bare Rh(111) slab, S atom (bonded to 3 Rh of the surface) of reacted H2S (split into S (on Rh) and 2 × H (on Rh)), surface coverage 1.01 nm⁻² by r²SCAN+rVV10 (remark: other products may be lower) => closest S–Rh contact distance to the surface 2.22 angstrom, distance from S to the farthest surface Rh atom bonded to it 2.24 angstrom, height relative to the topmost heavy atom of the surface before adsorption 1.7 angstrom